Calculated properties

Formula; Space group; Case; Functional; Volume per atom [Å3/atom]
tetragonal HgBa2Ca2Cu3O8; P4/mmm; +1.6% axial strain in the [100] direction; MACE-MPA-0 (machine-learned potential); 15.6
HfTiV2O8; P2; -; MACE-MPA-0 (machine-learned potential); 12.3
tetragonal ordered ZnSe0.4Te0.6; I-4m2; -; Stillinger-Weber (force field); 26.2
hexagonal AgZn3B; P6/mmm; under 6 GPa pressure; MACE-MPA-0 (machine-learned potential); 13.4
rhombohedral Ti4NbN5; R-3m; -0.8% axial strain in the [0001] direction; PET-OMat-S (machine-learned potential); 9.9
hexagonal Hf3Cu4Ga2; P-62m; -; DFT-r2SCAN; 15.5
monoclinic ScAl3O6; Cm; +3.6% (100) biaxial strain; rigid-ion Morse (force field); 10.1
CdSnO2; P4mm; at 0.5 GPa; PBE+D3(BJ); 16.6